Simulation summary

Crystal	Space group	System	Method	Remark	Result	experimental value
Br3Cl3PtRb2	R3m	-	DFT (PBE)	-	electron effective mass m* 0.71 m₀	-
Si4TaTi2V	Pmm2	-	DFT (PBEsol)	-	electronic DOS in a window of about ±0.4 eV centered on the Fermi energy 0.575 states/eV per atom	-
osbornite (titanium nitride)	-	(110)-oriented surface, slab thickness = 8.9 Å	WC	-	calculated energy band gap 0.0 eV	bulk TiN (rock-salt (B1), Fm-3m): band gap = 0 eV (a metal, no gap)
(0001) hexagonal molybdenum disilicide surface	-	slab thickness = 13.1 Å	r2SCAN meta-GGA	-	work function Φ 4.1 eV	MoSi2 (I4/mmm): work function = 4.73 eV
In2TeSe	-	(110) film, about 9 Å thick ({100} on the underlying cubic axes)	DFT-LDA	doubtful: the k-mesh, or the interpolation on it, may be too coarse	work function Φ 4.7 eV	-
Al4As5In2P	P3m1	Be substitutional on Al (next to 2 Al, 3 As and 3 P), 1/12 substitution	DFT (PBEsol)	-	substitution energy E_sub 1.1 eV	-
(100) sodium hydrosulfide surface	P2_1/m	slab thickness = 11.3 Å	DFT-LDA	-	surface energy γ 0.3 J/m2	-
(11-20) C2VWZr surface	R3m	slab thickness = 9.3 Å	r2SCAN meta-GGA	-	work function Φ 3.5 eV	-